{"formula": "CsKAgSb", "sg": "P21/m", "xc": "PBEsol", "elastic Debye temperature [K]": 137.0}
{"formula": "dimolybdenum nitride (Mo2N)", "sg": "R-3m", "xc": "PBEsol", "density [g/cm³]": 9.704, "mean distance to the nearest neighbour [Å]": 2.127, "lattice constant a [Å]": 2.874, "lattice constant c [Å]": 14.78, "mean distance from the Mo site to its 3 nearest neighbours [Å]": 2.127, "measured": "Mo2N (cubic, Fm-3m): density 9.46 g/cm³ (298 K)"}
{"formula": "Ca3SeC3", "sg": "Cmmm", "case": "uniaxially strained by +1.5% along [010]", "xc": "PBEsol", "remark": "without LO-TO splitting", "highest zone-center phonon frequency [cm⁻¹]": 1654}
{"formula": "RhAl3", "sg": "Pm-3n", "xc": "HSE12s", "density of states within about 0.2 eV of the Fermi level [states/eV per atom]": 0.124}
{"formula": "HfTa2NbC4", "sg": "Pmm2", "case": "on the lattice of HfTa2VC4", "xc": "r²SCAN-L", "density of states within about 0.2 eV of the Fermi level [states/eV per atom]": 0.316}
{"formula": "MoRu2Ni", "sg": "P4/mmm", "xc": "BLYP", "computed band gap [eV]": 0.00}
{"formula": "Cd3PClI2", "sg": "Pm", "xc": "optB88-vdW", "volume [Å³ per atom]": 34.5}
{"formula": "Al5As4Sb", "sg": "I-4", "xc": "PBEsol", "formation energy [eV per atom]": -0.36}
{"formula": "Ag2PbS3", "sg": "Cmc21", "case": "in the Ag2GeS3 lattice", "xc": "AM05", "density of states within about 0.4 eV of the Fermi level [states/eV per atom]": 0.623}
{"formula": "Ta3Ga", "sg": "Pm-3n", "xc": "LDA", "volume [Å³ per atom]": 16.4}
{"formula": "Sn7PbO12", "sg": "P1", "xc": "r²SCAN+rVV10", "hole mass (harmonic mean over directions) [m_e]": 1.229, "energy of mixing from Pb2O3 and Sn2O3 in the P21/c structure [meV/atom]": 68.55}
{"formula": "Ga4AlPAs4", "sg": "R3m", "case": "biaxially strained by -2.25% in the (0001) plane", "xc": "r2SCAN", "energy relative to the unstrained cell [meV/atom]": 13.15, "mean in-plane stress, positive in tension [GPa]": -4.363}
{"formula": "CaIr2O6", "sg": "P-31m", "xc": "PBEsol+SOC", "remark": "doubtful", "density of states within about 0.2 eV of the Fermi level [states/eV per atom]": 0.516, "largest spin moment on one atom [μB]": 0.005}
{"formula": "CoSnPb", "sg": "Ima2", "xc": "r2SCAN", "volume [Å³ per atom]": 19.3}
{"formula": "zinc-blende SnC", "sg": "F-43m", "xc": "PET-OMAD-S (machine-learned potential)", "bulk modulus [GPa]": 128}
{"formula": "Hf2W3CN4", "sg": "P3m1", "xc": "r²SCAN+rVV10", "volume [Å³ per atom]": 10.7}